Computed values

r2SCAN shifted to the HSE06 gap run on YAuO2 (space group R-3m) finished: no(589 nm) = 2.41, refractive index nc at 589 nm = 2.22
r2SCAN shifted to the HSE06 gap run on Bi2PrO4Cl (space group P4/mmm) finished: no(589 nm) = 2.36, refractive index nc at 589 nm = 2.25
r2SCAN+rVV10 shifted to the HSE06 gap run on Cs3SrCu2Br9 (space group P-3m1) finished: no(589 nm) = 1.14, refractive index nc at 589 nm = 1.72
r2SCAN shifted to the HSE06 gap run on PtMgLa2O6 (space group P21/c) finished: principal refractive index at 589 nm (axis inclined 58° to c) = 2.22, real part of the refractive index for E ∥ b at 589 nm = 2.23, RI at 589 nm (vibration direction 23° from a) = 2.24
r2SCAN+U shifted to the HSE06 gap run on Mo2YCaO8 (space group I-4) finished: no(589 nm) = 2.18, refractive index nc at 589 nm = 1.98
r2SCAN+rVV10 shifted to the HSE06 gap run on CaTl2GeBr6 (space group R3) finished: no(589 nm) = 2.21, refractive index nc at 589 nm = 2.16
r2SCAN+U shifted to the HSE06 gap run on V2O3F (space group Imma) finished: refractive index at 589 nm for light polarized along a = 3.23, real part of the refractive index for E ∥ b at 589 nm = 3.40, refractive index nc at 589 nm = 3.00
r2SCAN shifted to the HSE06 gap run on Nb2HoCs3O8 (space group P-3m1) finished: no(589 nm) = 1.82, refractive index nc at 589 nm = 1.85
r2SCAN shifted to the HSE06 gap run on Nd4N2Se3 (space group C2/c) finished: principal refractive index at 589 nm (axis inclined 42° to c) = 2.78, RI at 589 nm (vibration direction 42° from a) = 2.86, real part of the refractive index for E ∥ b at 589 nm = 2.87
r2SCAN shifted to the HSE06 gap run on KSr(NH2)3 (space group P21/c) finished: real part of the refractive index for E ∥ b at 589 nm = 1.62, refractive index nearly perpendicular to (100) at a wavelength of 589 nm = 1.63, principal refractive index at 589 nm (axis inclined 3° to c) = 1.71
r2SCAN shifted to the HSE06 gap run on V2AmYO8 (space group I-4m2) finished: no(589 nm) = 2.02, refractive index nc at 589 nm = 2.18
r2SCAN shifted to the HSE06 gap run on Mg2MnNpO8 (space group Cmmm) finished: refractive index at 589 nm for light polarized along a = 2.58, real part of the refractive index for E ∥ b at 589 nm = 2.20, refractive index nc at 589 nm = 3.35
r2SCAN shifted to the HSE06 gap run on monoclinic YBO3 finished: real part of the refractive index for E ∥ b at 589 nm = 1.80, RI at 589 nm (vibration direction 7° from a) = 1.80, refractive index at 589 nm nearly normal to the ab plane = 1.81
r2SCAN+rVV10 shifted to the HSE06 gap run on C20H12N2O2 (space group P-1) finished: RI at 589 nm (vibration direction 27° from a) = 1.63, principal refractive index at 589 nm (axis inclined 19° to c) = 2.64, principal refractive index at 589 nm approximately along b* = 3.33
r2SCAN shifted to the HSE06 gap run on SrCuScSe3 (space group Pnma) finished: refractive index at 589 nm for light polarized along a = 2.77, real part of the refractive index for E ∥ b at 589 nm = 2.94, refractive index nc at 589 nm = 3.17
r2SCAN+rVV10 shifted to the HSE06 gap run on ordered RbSe0.5S0.5 (space group Cmcm) finished: refractive index at 589 nm for light polarized along a = 1.92, real part of the refractive index for E ∥ b at 589 nm = 2.15, refractive index nc at 589 nm = 1.84